Computed values

| Compound | Case | Theory | Remark | Result |
|---|---|---|---|---|
| amorphous SiO2 with 4.1 OH per nm² | reaction CH3O3S* + H2 → MeSO3H + H* at a full inhibitor layer of methanesulfonic acid (bound by MeSO3H + OH* → CH3SO3* + H2O; 3.4 per nm²), 1.45 nm² cell, gas at 10 Pa | transition-state theory on optB88-vdW//r2SCAN+rVV10 | r2SCAN+rVV10 missed its lab check on layers' densities and losses; one patch of a glass that a learned potential made; the slab has a lower form | Arrhenius E_a of the reaction from the adsorbed state at 250 °C 1.84 eV; log10 of the rate constant from the adsorbed state in s⁻¹ at 250 °C -7.8; lg(k_rev/s⁻¹), T = 250 °C 1.4; −k_B d ln k_des/d(1/T) of the gaseous product at 250 °C 0.71 eV; 250 °C desorption rate constant of the gaseous product, as log10(k/s⁻¹) 10.0; log10 of the fraction of impinging molecules that react at 250 °C -20.0 |
| clean (0001) facet of Ru | reaction Ru(EtCp)2 → C14H17Ru* + H* (by C-H scission; Ru(EtCp)2 = bis(ethylcyclopentadienyl)ruthenium) at a full inhibitor layer of benzaldehyde (bound by benzaldehyde → C7H5O* + ½ H2; 2.5 per nm²), less one molecule per cell,, 10 Pa gas pressure, 1.57 nm² cell | transition-state theory on optB88-vdW//r2SCAN+rVV10 | not checked against measurements; with estimated vibrations | Arrhenius E_a of the reaction from the adsorbed state at 250 °C 0.62 eV; log10 of the rate constant from the adsorbed state in s⁻¹ at 250 °C 6.8; lg(k_rev/s⁻¹), T = 250 °C 8.7; log10 of the fraction of impinging molecules that react at 250 °C -0.1 |
| amorphous Si3N4, surface groups: 4.3 NH2/nm² + 4.3 NH/nm² | reaction Ru(dmbd)(CO)3 → RuC9H10O3(NH2)* (in which the surface's Si-N bond parts, with what it took from the surface in brackets; Ru(dmbd)(CO)3 = tricarbonyl(2,3-dimethylbutadiene)ruthenium) at a full inhibitor layer of acetic acid (bound by AcOH + NH2* → C2H3O2* + NH3; 4.3 per nm²), less one molecule per cell,, 10 Pa gas pressure, 1.16 nm² cell | transition-state theory on HSE06-D3(BJ)//r2SCAN+rVV10 | not checked against measurements; an unconfirmed saddle; its edge-sharing tetrahedra may be unusually reactive; one patch of a glass that a learned potential made; the slab has a lower form; with estimated vibrations | Arrhenius E_a of the reaction from the adsorbed state at 250 °C 1.67 eV; log10 of the rate constant from the adsorbed state in s⁻¹ at 250 °C -4.7; lg(k_rev/s⁻¹), T = 250 °C -1.7; log10 of the fraction of impinging molecules that react at 250 °C -16.3 |
| bare TiN(100) | reaction pyrrole → C4H4N* + H* (by C-H scission, on the surface's metal atoms), 1.16 nm² cell, gas at 10 Pa | transition-state theory on r2SCAN+rVV10 | this method missed its lab check on sticking probabilities; with estimated vibrations | Arrhenius E_a of the reaction from the adsorbed state at 250 °C 1.47 eV; lg(A/s⁻¹) for the forward reaction of the adsorbed reactant, T = 250 °C 12.7; log10 of the rate constant from the adsorbed state in s⁻¹ at 250 °C -1.4; lg(k_rev/s⁻¹), T = 250 °C 4.8; log10 of the fraction of impinging molecules that react at 250 °C -10.9 |